[revTPSS] TiAl3-type TaGa3: density of electronic states g(E) within roughly 0.2 eV on either side of the Fermi level = 0.227 states/eV per atom, average Fermi velocity = 4.425 10⁵ m/s
[r2SCAN] Ga2 Sr1 (No. 191), -4.5% axial strain along [1-100] at fixed cross-section: density of electronic states g(E) within roughly 0.2 eV on either side of the Fermi level = 0.371 states/eV per atom, average Fermi velocity = 6.286 10⁵ m/s, axial stress under uniaxial loading (tensile positive) = -6.778 GPa
[AM05] C15 CaPd2 (No. 227): density of electronic states g(E) within roughly 0.2 eV on either side of the Fermi level = 0.584 states/eV per atom
[PBE+D4] As1 B4 N3 (No. 25), -0.5% (100) biaxial strain: density of electronic states g(E) within roughly 0.2 eV on either side of the Fermi level = 0.037 states/eV per atom
[PBE+D3(BJ)] SnSbF (P-6m2), at 2 GPa: density of electronic states g(E) within roughly 0.2 eV on either side of the Fermi level = 0.455 states/eV per atom, average Fermi velocity = 7.210 10⁵ m/s
[LDA] Te (Pm-3m), +3.38% shear strain between [100] and [001]: density of electronic states g(E) within roughly 0.2 eV on either side of the Fermi level = 0.538 states/eV per atom, average Fermi velocity = 16.25 10⁵ m/s, E_strain = 0.070 meV/atom, σ_shear = 0.082 GPa
[PBE] TiNbRu4Al2 (P4/mmm): density of electronic states g(E) within roughly 0.2 eV on either side of the Fermi level = 0.568 states/eV per atom
[optB88-vdW] CoGeH3 (Cmcm), at 4 GPa: density of electronic states g(E) within roughly 0.2 eV on either side of the Fermi level = 0.376 states/eV per atom
[PBEsol] Al4 Co2 Ti1 (No. 8), -2.25% axial strain along [001] at fixed cross-section: density of electronic states g(E) within roughly 0.2 eV on either side of the Fermi level = 0.643 states/eV per atom, E_strain = 5.300 meV/atom, axial stress under uniaxial loading (tensile positive) = -5.664 GPa
[PBEsol] Ni3 O2 (No. 166): density of electronic states g(E) within roughly 0.2 eV on either side of the Fermi level = 0.868 states/eV per atom
[PBEsol] Ni2 Pt1 Si4 Zr1 (No. 6), external pressure of 16 GPa: density of electronic states g(E) within roughly 0.2 eV on either side of the Fermi level = 0.281 states/eV per atom
[WC] Ba2 O3 Pd1 (No. 71): density of electronic states g(E) within roughly 0.2 eV on either side of the Fermi level = 0.158 states/eV per atom